First-principles data

Crystal; Case; Functional; Remark; Result
CO₂ adsorbed on the (111) facet of NiSi₂ with Si as the terminating layer; -; rev-vdW-DF2; -; "shortest bond from adsorbate O to surface Si 1.75 Å; shortest bond from adsorbate C to surface Ni 1.99 Å; shortest bond from adsorbate C to surface Si 2.00 Å; O-C bond length within the adsorbate 1.39 Å"
MeOH adsorbed on bare NiSi(010), in the setting Pnma, whose b is the shortest axis; molecularly adsorbed at 0.89 per nm²; RPBE; "the thin slab distorts; the surface is metastable, as it has a lower form"; shortest bond from adsorbate O to surface Si 1.96 Å
OH on Si-terminated tetragonal MoSi₂(112) with 14.5 preadsorbed O atoms per nm²; in-plane cell area 1.24 nm²; rev-vdW-DF2; "the surface itself rearranges; the layer rearranges into a lower form than its reference; the layer has a lower arrangement that the search missed; may include a further rebuilding of the surface"; "shortest bond from adsorbate O to surface Si 1.65 Å; O-H bond length within the adsorbate 0.97 Å"
atomic O adsorbed on α-cristobalite SiO2(101) with 4.9 F per nm²; adsorbate density 0.61 nm^-2; r²SCAN+rVV10; a bond of the surface opens; "shortest bond from adsorbate O to surface Si 1.65 Å; shortest bond from adsorbate O to surface O 1.49 Å"
MeOH adsorbed on bare CoSi2(111), ending in a Si-Co-Si trilayer; molecularly adsorbed at 0.91 per nm²; RPBE; -; shortest bond from adsorbate O to surface Si 2.10 Å
acac adsorbed on Co/Si-terminated CoSi(100) precovered with 15.4 Si per nm²; 1.56 nm² cell, acac: acetylacetonate; rev-vdW-DF2; "the surface itself rearranges; an adsorbed state may be short-lived; the layer is metastable"; "shortest bond from adsorbate O to surface Si 1.67 Å; shortest bond from adsorbate C to surface Si 2.02 Å; longest C-C bond length within the adsorbate 1.53 Å; longest C-O bond length within the adsorbate 1.45 Å"
O/β-Si₃N₄(101̄0) (4.5 NH₂ nm⁻², 4.5 NH nm⁻²); adsorbate density 0.76 nm^-2; r²SCAN+rVV10; "at best metastable, as a reacted form is lower in r2SCAN+rVV10; a bond of the surface opens"; "shortest bond from adsorbate O to surface Si 1.68 Å; shortest bond from adsorbate O to surface N 1.49 Å"
OH adsorbed on Si(111), with one Cl on each top Si atom; coverage 0.87 per nm², intact; r²SCAN+rVV10; -; "shortest bond from adsorbate O to surface Si 1.70 Å; shortest hydrogen bond (O-H···Cl, from the adsorbate's H to the acceptor) 2.31 Å; largest change in O-H bond length on adsorption 0.009 Å"